Computed values

[r²SCAN] La2BiAs (P4/mmm), at 2 GPa: density of states within about 0.2 eV of the Fermi level = 0.064 states/eV per atom